amorphous SiO2 with 4.1 OH/nm², band of the Si-O stretch of OH bonded to Si (mixed with the motion of the slab's own bonds; the lower in wavenumber of 2 such; one mode per cell) at the reacting site after the step O-H* + SiMe2(NMe2)2 → O-SiMe(NMe2)2* + CH4, supercell cross-section 1.5 nm² by r²SCAN+rVV10 (remark: such values missed their lab check in r2SCAN+rVV10; one small patch, and a learned potential made the glass; the product may have lower forms) → harmonic vibrational frequency 931 cm^-1, harmonic wavenumber after deuteration (H → D) 935 cm^-1
the gas-phase dissociative ionization e⁻ + MoO(OMe) → Mo(OMe)⁺ + O + 2 e⁻ by PBE0-D3(BJ)//ωB97X-D3(BJ) (remark: not checked against measurements) → reaction threshold energy from thermochemistry at 0 K 13.67 eV
decomposition of adsorbed SiH2N(CH3)2 to adsorbed N(CH3)2 and adsorbed SiH2 on the Mo(321) surface by rev-vdW-DF2 (remark: this method missed its lab check) → activation energy (Ea) relative to the adsorbed reactant state 0.35 eV
pristine W(110), reaction Hf(NMe2)4 → C8H23HfN4* + H* (by C-H scission; Hf(NMe2)4 = tetrakis(dimethylamido)hafnium) at a full inhibitor layer of 1-hexyne (bound by BuCCH → C6H9* + ½ H2; 5.4 per nm²), less one molecule per cell,, simulation cell cross-section 1.48 nm² by r²SCAN+rVV10 → C–H distance of the forming or breaking bond in the activated complex 1.75 angstrom, H–W distance of the forming or breaking bond in the activated complex 2.01 angstrom, C–W distance of the forming or breaking bond in the activated complex 3.30 angstrom
interstitial F in amorphous In-Ga-O with an In/Ga atomic ratio of 3/1, site where it relaxes to a fluoride ion in the -1 charge state, F coordinated to Ga (2.06 Å) and In (2.15 Å), Fermi level at the CBM, relative to ½F2 by DD-PBE0 (remark: a learned potential made the glass; not checked against measurements; one site in one model) → defect formation energy, q = -1 -2.84 eV
amorphous indium-gallium oxide (1:1 In:Ga), In atom (bonded to 5 O; 3.52 Å from the defect) at an O vacancy (charge +2; the missing O was bonded to 1 In and 3 Ga; nearest metals In at 2.0 Å, Ga at 2.3 Å, Ga at 2.5 Å, Ga at 2.6 Å and Ga at 2.9 Å) by HSE06 on r²SCAN geometries (remark: such values missed their lab check, which had only other elements; a learned potential made the glass) → C_Q(¹¹⁵In) -277 MHz
AlAs, Cu_i, in the q = +1 charge state by r²SCAN + T-matrix (remark: not checked against measurements; the defect's scattering is probably a little low; a weak resonance can come from the cell's size) → resonant frequency of phonon–defect scattering 1.7 THz
In-substituted wurtzite AlN (16.7% of all cation sites) with substitution limited to every second c-plane cation layer, zero stress, Al40In8N48 supercell, lowest-energy unconstrained polarization switching path found for 48 formula units by DFT-PBEsol (remark: not checked against measurements) → energy barrier to polarisation reversal, ΔEb 93.4 meV per formula unit
wurtzite Ga0.75Sc0.25N with 12.5% Y on the cation sublattice, zero external stress, random alloy modelled by one Ga30Sc12Y6N48 SQS by r²SCAN+rVV10 → mean BEC of N perpendicular to c -2.86 e, mean c-axis Born effective charge of N -3.04 e
the aqueous cleavage of the Si-O bond of Si(OH)F2-OSiH3 (a cluster model of SiO2) by water (helped by F⁻), 3 further explicit waters, etchant at 1 mol/L, associative path by ωB97M-V/SMD//B3LYP-D4 (remark: this method missed its lab check) → ΔE‡_elec(gas) contribution to ΔG‡ (25 °C) 83.5 kJ mol⁻¹, implicit solvation contribution to the free energy barrier at 25 °C -18.2 kJ mol⁻¹, vibrational zero-point term in the activation Gibbs energy at T = 25 °C -4.6 kJ mol⁻¹, thermal enthalpy correction to ΔG‡ (excluding ZPE) at 25 °C -2.2 kJ mol⁻¹, entropy correction (-TΔS) to the Gibbs activation energy at 25 °C 2.6 kJ mol⁻¹
reaction CCHCHO* + O* → CCHCO* + OH* on the Co(0001) surface by harmonic transition-state theory on RPBE//rev-vdW-DF2 → common logarithm of the rate constant of the forward reaction in s⁻¹ per site, at 200 °C and unit coverages -2.5, common logarithm of the rate constant of the forward reaction in s⁻¹ per site, at 300 °C and unit coverages 0.2, common logarithm of the rate constant of the forward reaction in s⁻¹ per site, at 400 °C and unit coverages 2.0, log10 of the reverse reaction rate per site in s⁻¹ at unit coverages and 300 °C 4.0
reaction Mo(Cp)* + H* → Mo* + CpH* on Si-terminated Mo3Si(110) by harmonic transition-state theory on RPBE//rev-vdW-DF2 (remark: only an estimate, as no saddle converged) → log10 of the reverse reaction rate per site in s⁻¹ at unit coverages and 300 °C 8.1
aqueous reaction in which H3PO4 breaks the Ge-Ge bond of the Ge model cluster GeH2(GeH3)-GeH3, direct mechanism with no adduct intermediate, 3 additional explicit waters, etchant concentration 1 mol/L by LC-ωPBE-D3(BJ)/SMD//B3LYP-D4 (remark: this method missed its lab check; ωB97M-V's barriers for Ge and SiGe are far above those from measured etch rates) → Gibbs free energy barrier at 25 °C (largest rise from the reactants or any preceding minimum) 180.6 kJ mol⁻¹, common logarithm of the transition-state theory (TST) rate per bond per second in 1 molar etchant at 25 °C -18.9
Si substituting for Ni at the coincidence interface of NiAl(110) with two sheets of graphene, one solute atom per 1.04 nm², matched at 9:20 surface cells, rotated by 30°, graphene strained by 0.8% and -1.2% by rev-vdW-DF2 (remark: not checked against measurements; an idealized interface, with no sites tried inside the graphene; a lower, rearranged form isn't counted) → minimum segregation energy over all sites, relative to a substitutional site in bulk NiAl (negative if bound) -1.33 eV
amorphous indium-zinc oxide (1:2 In:Zn), O atom (bonded to 2 In and 1 Zn; 3.41 Å from the defect) at interstitial H (charge -1; as H on metal; nearest metals Zn at 1.6 Å, In at 2.3 Å, In at 2.5 Å, Zn at 2.8 Å and In at 3.1 Å) by LAK on r²SCAN geometries (remark: such values missed their lab check; a learned potential made the glass; the structure isn't a minimum in HSE06; usually not the lowest form at this charge; includes a lasting rearrangement of the glass) → nuclear quadrupole coupling constant C_Q of ¹⁷O 4.20 MHz
Pd_6 on clean AlN(10-10), most stable configuration found, no reaction with the surface by DFT-PBEsol (remark: the same calculation in r2SCAN+rVV10 missed its lab check; a larger cell may hold a lower, longer shape) → −E_form per atom of the adsorbed cluster, relative to isolated adatoms (positive = stable) 0.62 eV, detachment energy of one atom to an isolated adatom 1.04 eV, formation energy per atom relative to the bulk metal 0.77 eV, cohesive energy per atom of the adsorbed cluster, including its bonding to the surface, vs. free atoms (positive = bound) 3.68 eV, dissociation energy into adsorbed 4-atom and 2-atom clusters 1.70 eV, dissociation energy into adsorbed 3-atom and 3-atom clusters 1.88 eV
one added water molecule (whole or as two hydroxyls) in amorphous InGaZnO4 of low density (5.53 g/cm³), mean over sites beside voids, Fermi level at the conduction band minimum, against water vapour by DFT (r2SCAN) (remark: a learned potential made the glass; not checked against measurements, and a related check on crystals missed; without dispersion) → formation energy (charge 0, as two hydroxyls) -1.39 eV, formation energy (charge 0, as a whole molecule) -0.99 eV
wurtzite Al0.67Sc0.33N:Be (18.8% of cation sites) with compensating N vacancies (6.25% of N sites), stress-free, Al23Sc16Be9N45 SQS supercell, one configuration, monodomain by hybrid DFT (HSE06) (remark: not checked against measurements) → stress-form piezoelectric constant (e33) 2.72 C/m2, stress-form piezoelectric constant (e31) -0.60 C/m2, stress-form piezoelectric constant (e15) -0.07 C/m2, substrate-clamped piezoelectric coefficient (e31,f) -2.48 C/m2
amorphous HfO2 with 6.7 OH/nm², reaction O-H* + Ru(tmm)(CO)3 → O-Ru(CO)3(tmm·H)* (Ru(tmm)(CO)3 = tricarbonyl(trimethylenemethane)ruthenium) at a full inhibitor layer of bis(dimethylamino)dimethylsilane (bound by SiMe2(NMe2)2 + H* → SiC4H12N* + C2H7N; 1.7 per nm²), less one molecule per cell,, at a gas pressure of 10 Pa, in a 1.19 nm² simulation cell by transition-state theory on optB88-vdW//r²SCAN+rVV10 (remark: not checked against measurements; one patch of a glass that a learned potential made; with estimated vibrations) → Arrhenius parameter Ea for the rate constant from the adsorbed state at 250 °C 1.57 eV, base-10 logarithm of the unimolecular rate constant from the adsorbed state in s⁻¹ at 250 °C -3.5, log10 kr (reverse reaction, kr in s⁻¹) at 250 °C 2.9, log10 of forward reaction events per site per second at 250 °C, disregarding the reverse reaction -6.5
TaBr3 adsorbed on Al-terminated Al3Ta(110) by rev-vdW-DF2 (remark: this method missed its lab check) → E_ads (negative if bound) -4.22 eV, formation energy, ΔE_form, using solid Ta, HBr gas and H2 gas as references -4.08 eV
anion dissociation (InF2⁻ → InF⁻ + F, gas phase) by ωB97M-V//ωB97X-D3(BJ) (remark: not checked against measurements) → D(0 K) 5.53 eV
dissociation of adsorbed BC into adsorbed B and C on the (211) surface of iridium by r²SCAN+rVV10//rev-vdW-DF2 (remark: not checked against measurements) → reaction energy for separately adsorbed reactants and products -0.48 eV
step ZnCl(ad) + H(ad) → HCl(ad) + Zn(ad) on the Ni (111) facet by rev-vdW-DF2 (remark: this method missed its lab check; no saddle was found on the path) → maximum energy along the proposed reaction path, relative to the separately adsorbed reactants 1.56 eV
TaF5(H2O)2(aq) + F⁻ = TaF6⁻ + 2 H2O by PBE0-D3(BJ)/SMD//B3LYP-D4 with 12 explicit outer waters (remark: the same calculation in ωB97M-V/SMD missed its lab check; the method's mean absolute error on like measurements is 2.2 log units) → log₁₀ K_bind (25 °C) 6.4
bare CoSi2(111), ending in a Si-Co-Si trilayer, O atom (bonded to H and C; donating an H bond to O) of intact adsorbed acetylacetone (enol), coverage 0.91 per nm² by RPBE ΔSCF on r²SCAN+rVV10 geometries (remark: its lab check passed, but had no case like this) → Fermi-referenced O 1s XPS binding energy calibrated to a single measured peak 532.85 eV
gaseous PtBr3, name: platinum tribromide by ωB97X-D3(BJ) → zero-point energy correction 0.065 eV
saddle-point configuration for an inward H hop at the Rh(110) surface, H at 1.6 at./nm², between its strongest binding sites 0 to 2.15 Å and 2.15 to 4.3 Å under the surface by rev-vdW-DF2 → H height above the topmost atoms of the clean surface -3.03 angstrom, H–Rh NN distance 1.68 angstrom, Bader charge of the hydrogen atom -0.10 e
gas-phase reaction SiCl(CH3)3 + SiH(NH2)3 → SiH(CH3)3 + SiCl(NH2)3, second reactant: a molecular model of a hydride on nitride; surface modeled: silicon nitride by r²SCAN-D4//ωB97X-D3(BJ) (remark: not checked against measurements) → enthalpy barrier at 298 K with respect to the free reactants on the singlet potential energy surface 133.4 kJ mol⁻¹
gaseous LaH(OMe)2⁻, doublet, anion of: hydridodimethoxolanthanum by ωB97X-D3(BJ) → Hirshfeld partial charge on lanthanum 0.18 e, Hirshfeld charge on the terminal H atom bonded to the central La -0.33 e, net Hirshfeld charge per methoxo group -0.43 e, Hirshfeld Nα − Nβ for the La atom 0.95, Hirshfeld Nα − Nβ for the terminal H on the central La 0.01, Hirshfeld spin population on each methoxy ligand 0.02
O vacancy near the interface of HfO2/SiO2 on the (110) surface of Si, 1.0 Å into the amorphous SiO2 from interface 2, the first interface of SiO2 with HfO2, at a site bonded to 2 Hf + 1 Si by HISS (remark: one site in one model; shallow levels aren't counted; includes a wider rearrangement of the stack) → stable charge state q for EF = EV (Si) 2 e, stable charge state at the Si CBM 0.00 e
bare Ru(0001) surface, N atom (in C6H18HfN3; bonded to 2 C and Hf, and to Ru of the surface; one of 2 alike) of the adsorbed product of the step Hf(NMe2)4 → Hf(NMe2)3* + NMe2*, coverage 0.99 × 10¹⁴ cm⁻² by PBEsol ΔSCF on r²SCAN+rVV10 geometries (remark: its lab check passed, but had no case like this; the product may have lower forms) → Fermi-referenced N 1s XPS binding energy calibrated to a single measured peak 398.75 eV
non-crystalline Si3N4 with 4.3 surface NH2 and 4.3 surface NH per square nanometer, tricarbonyl(trimethylenemethane)ruthenium adsorbed on a full inhibitor layer of acetic acid (bound by AcOH + NH2* → C2H3O2* + NH3; 4.3 per nm²), simulation cell cross-section 1.16 nm² by transition-state theory on r²SCAN+rVV10 (remark: not checked against measurements; one patch of a glass that a learned potential made; the slab has a lower form; with estimated vibrations) → molecular desorption activation energy from the local Arrhenius slope at 250 °C 0.54 eV, log10 A (s⁻¹), molecular desorption, 250 °C 17.6, 150 °C rate constant for desorption as the intact molecule, as log10(k/s⁻¹) 11.1, 250 °C rate constant for desorption as the intact molecule, as log10(k/s⁻¹) 12.4